We ran TASK on interstitial H near the amorphous SiO2/β-Ga2O3(-201) interface (distance to interface 2 = 1.6 Å, in a-SiO2, CN(O) = 1 at q = +1, CN(Ga) = 1 at q = -1) (remark: one site in one model; not converged with the cell's size; its depth differs with its charge; the same calculation in HSE06 missed its lab check) and found that its transition level above valence band of β-Ga2O3 (+1/-1) is 3.46 eV.